Relaxed structures from a DFT study of the aqueous cleavage of the Si-N bond of Si(NH2)2(OH)-N(SiH3)2 (a cluster model of silicon nitride) by OH⁻ with N(CH3)4⁺; 3 further explicit waters, its parts already together

They can include metastable forms and fragments. Learned potentials proposed many of the starting structures.

The reactants' complex (4 C, 30 H, 4 N, 5 O and 3 Si atoms, singlet), relaxed in B3LYP-D4 in a continuum of water:
46
pbc="F F F"
N -2.527 0.754 2.235
Si -1.106 0.277 1.339
N -0.401 1.816 0.91
O -1.5 -0.664 0.119
N 0.061 -0.597 2.336
Si 1.046 0.282 3.457
Si 0.136 -2.32 2.151
O -2.15 0.068 -2.289
C 1.426 -1.537 -2.08
N 2.228 -0.293 -1.839
C 1.395 0.906 -2.179
C 3.454 -0.311 -2.701
C 2.635 -0.233 -0.398
O -1.832 2.686 -1.386
O -3.975 2.514 0.515
O -3.516 -2.35 0.32
H -2.368 1.269 3.103
H -3.176 -0.007 2.441
H 0.59 1.84 0.673
H -0.606 2.602 1.528
H -3.079 -0.177 -2.401
H 0.263 1.381 4.079
H 2.236 0.9 2.81
H 1.534 -0.62 4.529
H 0.715 -2.747 0.853
H 1.004 -2.87 3.225
H -1.204 -2.948 2.279
H -1.909 -0.225 -1.348
H 2.046 -2.405 -1.825
H 1.14 -1.567 -3.137
H 0.536 -1.502 -1.442
H 0.498 0.897 -1.552
H 1.987 1.808 -1.985
H 1.118 0.848 -3.238
H 3.14 -0.356 -3.751
H 4.049 -1.194 -2.441
H 4.026 0.605 -2.512
H 3.199 0.692 -0.232
H 3.256 -1.108 -0.175
H 1.734 -0.246 0.223
H -1.266 2.422 -0.613
H -1.991 1.826 -1.84
H -3.322 2.649 -0.205
H -3.504 1.902 1.139
H -3.282 -2.953 1.04
H -2.738 -1.715 0.265

The products' complex (4 C, 30 H, 4 N, 5 O and 3 Si atoms, singlet), relaxed in B3LYP-D4 in a continuum of water:
46
pbc="F F F"
N 0.445 -4.113 -1.556
Si -0.135 -2.493 -1.532
N 0.916 -1.658 -2.643
O -1.702 -2.685 -2.104
N -2.171 0.34 -0.811
Si -1.904 1.145 -2.313
Si -3.526 0.439 0.25
O -0.159 -1.657 -0.168
C -0.195 2.976 0.855
N 0.944 2.142 1.36
C 1.626 1.47 0.206
C 1.926 3.02 2.075
C 0.418 1.106 2.307
O 2.075 -1.889 1.199
O -1.668 -2.223 1.903
O 3.441 -1.69 -1.268
H -0.126 -4.846 -1.14
H 1.429 -4.283 -1.355
H -1.099 -2.014 1.098
H 0.983 -2.023 -3.593
H -2.328 -2.008 -1.807
H -0.457 1.443 -2.466
H -2.679 2.41 -2.337
H -2.314 0.343 -3.498
H -4.315 -0.82 0.305
H -3.104 0.758 1.639
H -4.415 1.52 -0.246
H -1.408 -0.297 -0.504
H 0.202 3.724 0.159
H -0.904 2.314 0.346
H -0.675 3.464 1.711
H 0.906 0.811 -0.29
H 2.467 0.885 0.592
H 1.98 2.244 -0.485
H 2.747 2.396 2.444
H 2.302 3.768 1.367
H 1.412 3.51 2.91
H -0.074 1.618 3.143
H -0.297 0.474 1.77
H 1.259 0.503 2.667
H 2.079 -2.8 1.527
H 1.2 -1.798 0.7
H 0.829 -0.643 -2.688
H -1.639 -1.419 2.44
H 2.616 -1.695 -1.817
H 3.094 -1.77 -0.352

An intermediate (4 C, 30 H, 4 N, 5 O and 3 Si atoms, singlet), relaxed in B3LYP-D4 in a continuum of water:
46
pbc="F F F"
N -0.567 1.006 3.285
Si -0.25 1.112 1.549
N -1.516 0.92 0.323
O 0.02 -0.683 1.596
N 1.434 1.39 0.996
Si 2.669 0.286 1.479
Si 1.775 2.799 0.058
O -3.201 0.197 3.775
C 1.739 -2.328 -2.05
N 0.72 -1.472 -2.74
C 0.87 -1.612 -4.225
C 0.926 -0.039 -2.352
C -0.654 -1.914 -2.333
O -2.006 -2.155 2.657
O -0.629 2.862 1.526
O -4.113 0.896 1.238
H -0.466 1.863 3.824
H -0.103 0.246 3.78
H -1.631 1.718 -0.299
H -1.482 0.073 -0.24
H 0.194 -1.068 0.726
H 2.742 -0.968 0.683
H 3.989 0.957 1.305
H 2.574 -0.088 2.913
H 3.091 2.6 -0.616
H 0.784 3.016 -1.025
H 1.902 4.065 0.832
H -3.663 0.465 2.948
H 1.615 -2.208 -0.967
H 2.738 -1.995 -2.356
H 1.575 -3.371 -2.344
H 1.878 -1.284 -4.504
H 0.115 -0.983 -4.711
H 0.721 -2.665 -4.493
H 1.931 0.265 -2.666
H 0.827 0.05 -1.266
H 0.166 0.571 -2.854
H -0.734 -1.84 -1.243
H -1.389 -1.259 -2.816
H -0.794 -2.953 -2.654
H -1.256 -1.641 2.256
H -2.533 -1.46 3.103
H -2.271 0.535 3.626
H -0.162 3.369 2.203
H -4.421 1.811 1.157
H -3.154 0.916 0.92

An intermediate (4 C, 30 H, 4 N, 5 O and 3 Si atoms, singlet), relaxed in B3LYP-D4 in a continuum of water:
46
pbc="F F F"
N -0.366 -0.681 2.916
Si 0.51 0.719 1.705
N 1.725 -0.474 1.381
O -0.899 0.841 0.838
N 1.327 2.044 0.699
Si 3.036 2.229 0.721
Si 0.296 3.13 -0.153
O -3.057 -0.527 1.325
C -0.038 -1.912 -1.436
N 0.264 -1.048 -2.624
C 0.587 -1.912 -3.804
C 1.436 -0.164 -2.318
C -0.934 -0.203 -2.935
O -3.174 0.435 3.731
O 0.583 1.593 3.164
O -1.913 -2.848 1.306
H -1.19 -0.29 3.387
H 0.274 -0.994 3.649
H 2.27 -0.432 0.526
H 1.644 -1.435 1.698
H -1.735 0.303 1.036
H 3.43 3.568 0.206
H 3.597 2.098 2.093
H 3.753 1.23 -0.125
H -0.351 2.571 -1.368
H -0.774 3.72 0.696
H 1.118 4.279 -0.637
H -3.773 -0.345 0.701
H -0.892 -2.554 -1.681
H -0.274 -1.263 -0.587
H 0.848 -2.519 -1.214
H 1.463 -2.523 -3.559
H 0.802 -1.264 -4.662
H -0.278 -2.551 -4.015
H 2.301 -0.8 -2.096
H 1.193 0.459 -1.451
H 1.636 0.461 -3.196
H -0.699 0.43 -3.799
H -1.777 -0.866 -3.163
H -1.158 0.416 -2.059
H -3.065 1.394 3.659
H -3.206 0.099 2.771
H -0.69 -1.515 2.412
H 0.965 2.472 3.029
H -2.378 -3.4 1.951
H -2.436 -1.972 1.28
